First-principles data

Compound; Space group; System; Method; Remark; Result
H-Ge(110) surface with each top Ge atom singly terminated; -; etch step (*Ge)(*GeH)2Ge• + CF4(g) → (*Ge)(*GeH)2GeF + CF3(g) (the dangling bond taking F from CF4), computational cell spanning 1.36 nm² in the surface plane; HSE06-D3(BJ)//r2SCAN+rVV10 with a ωB97M-V cluster correction; not checked against measurements; "adsorption energy before reaction (negative if bound) -0.12 eV; reaction energy (from the separated reactants to the separated products) 0.78 eV; reaction energy (from the separated reactants to the adsorbed products, before desorption) 0.63 eV; desorption energy of the gaseous product 0.15 eV"
tetragonal Ti2N; No. 136; bound S–vacancy pair, with the vacancy on the Ti site,, S coordination: 5 Ti + 4 N, incl. E_f(V_Ti) vs. elemental Ti, S source: H2S, H2 released; r2SCAN meta-GGA; not checked against measurements; "solution energy (without zero-point energy) 2.52 eV; solution energy (with zero-point energy) 2.44 eV"